With r2SCAN meta-GGA, we obtain for an Mo atom inserted into amorphous MgSiO3 (q = +3, average of the lowest-energy sites of the cells) (remark: a learned potential made the glass) a Bader charge of Mo of 1.92 e and a N↑ − N↓ of 3 μB.
Calculations on a Mo atom (bonded to 6 F, and to O of the surface) of intact adsorbed MoF6 on monoclinic HfO2(001) after fluorination, with 7.6 F atoms/nm² in bridge sites (adsorbed at a surface density of 0.95 × 10¹⁴ per cm²) with r2SCAN on r2SCAN+rVV10 geometries (remark: one of several forms of this termination; the surface is metastable, as it has a lower form; partly dissociated, with a bond stretched by over 18%; at best metastable, as a reacted form is lower) yield a Mo Bader charge (ground state) of 3.11 e.